DFT results

## β-Si3N4 in P63/m, Mg on Si's site next to P on Si's site, charge +1, spin 1, about C1 symmetry, nucleus: Si with 4 N at 1.72 to 1.74 Å, 1.74 Å from the atom with the most spin
DD-PBE0 on HSE06 geometries results
net spin on the atom (in its Voronoi cell): 0.002 electrons